Computed values

According to r²SCAN, Mg9 Pd2 Sr1 (I4$_{1}$/amd, #141) has an imaginary part of the interband dielectric function at 3 eV of 5.9 and an imaginary part of the interband dielectric function at 5 eV of 2.2.
According to r²SCAN, Ti2FeRu (Fm-3m) has an imaginary part of the interband dielectric function at 0.5 eV of 18, an imaginary part of the interband dielectric function at 0.75 eV of 13, an imaginary part of the interband dielectric function at 1 eV of 16, an imaginary part of the interband dielectric function at 1.25 eV of 18, an imaginary part of the interband dielectric function at 1.5 eV of 23 and an imaginary part of the interband dielectric function at 2 eV of 40.
According to r²SCAN, Ga3 Mg1 Rh4 (R$\bar{3}$m, #166) has an imaginary part of the interband dielectric function at 0.5 eV of 14, an imaginary part of the interband dielectric function at 0.75 eV of 16, an imaginary part of the interband dielectric function at 1 eV of 21, an imaginary part of the interband dielectric function at 1.25 eV of 22, an imaginary part of the interband dielectric function at 1.5 eV of 20 and an imaginary part of the interband dielectric function at 2 eV of 18.
According to r²SCAN, In2 Mg1 Y2 (P4/mbm, #127) has an imaginary part of the interband dielectric function at 3 eV of 9.9 and an imaginary part of the interband dielectric function at 5 eV of 7.5.